With PBEsol, we obtain for Br₂Cl₂Li₂Zn (space group Cmmm) a Debye temperature from elastic constants of 242.7 K. With HISS, we obtain for Mg₅PdSn (space group P4/mmm) a D(E) averaged from about 0.2 eV below to about 0.2 eV above EF of 0.240 states/eV per atom. Calculations on CdLiNaO₂ (space group P3m1) (+3% (112̄0) biaxial strain, out-of-plane dimension fixed) with r2SCAN (remark: without LO-TO splitting) yield a highest phonon wavenumber at q = 0 (without LO–TO splitting) of 491 1/cm. Calculations on Mg₄O₉Ta₂ (space group P6₃/m) with PBEsol yield a bulk modulus B0 of 127 GPa. Calculations on La2Sc4In3Ga3 (space group I4/mmm) with HSE06 yield an E_form of -0.56 eV per atom. Calculations on SrSiSO6 (space group P312) with PBEsol (remark: doubtful) yield a hole conductivity effective mass (directional harmonic mean) of 4.652 m_0. Calculations on CuTa₃W₂ (space group P4/mmm) with HSEsol yield a D(E) averaged from about 0.2 eV below to about 0.2 eV above EF of 0.756 states/eV per atom. With PBEsol, we obtain for CdInSrZn₂ (space group Imm2) a lowest zone-center optical phonon frequency (negative if imaginary) of 55.47 1/cm, a λ of 0.513 and a conduction-electron mean free path at room temperature of 7.526 nm. Calculations on HfO₂ (hafnia) (space group P4₂/nmc) (+3% equibiaxial strain in (110)) with r2SCAN yield a cell length a of 3.594 Å, a c-axis lattice parameter of 5.329 Å, a calculated density of 10.17 g/cc, a mean NN distance of 2.050 Å, a smallest first-neighbour distance of hafnium of 2.050 Å and a maximum first-shell Hf–neighbour separation r_max of 2.458 Å. In experiments on unstrained HfO2 (phase not stated), the density is 10.2 g/cm³. Calculations on AgGaPd₂ (space group P4/mmm) with r2SCAN+rVV10 (remark: doubtful: it includes the strain energy of another functional's geometry) yield an E_form of -0.46 eV per atom. Calculations on Li3Cl2At (space group Imm2) (-1.2% biaxial strain in the (001) plane) with MN15-L yield a calculated lowest direct bandgap of 3.149 eV. Calculations on N₄Ta₂TiV (space group P4mm) with PBEsol yield a lowest zone-center optical phonon frequency (negative if imaginary) of 83.04 1/cm. With r2SCAN, we obtain for HfRu₂Sn₂Zr (space group P4̄m2) a volume per atom of 21.1 Å³ per atom. Calculations on Pd₂V (space group Immm) with r2SCAN (remark: without LO-TO splitting) yield a highest phonon wavenumber at q = 0 (without LO–TO splitting) of 227 1/cm. With DD-r2SCANH, we obtain for BeS₂SeZn₂ (space group I4̄m2) a calculated lowest direct bandgap of 4.007 eV. Calculations on Al₃N₂Sb (space group P3m1) (in the Al₃N₂As lattice) with HSE06 yield a calculated energy gap of 0.00 eV.